Ge5SiN8 (space group Pm), +0.75% axial strain in the [010] direction / HSE06@PBE / calculated band gap 3.66 eV
ZnPb3O4 (space group P4mm), -0.5% axial strain in the [100] direction / HSE06@PBE / calculated band gap 2.34 eV
LaTiTaO6 (space group P312) / r2SCAN / calculated band gap 3.87 eV
BaAg2SnS4 (space group I222) / PBEsol / calculated band gap 0.27 eV [experimental value: band gap 1.88 eV (orthorhombic, single crystal)]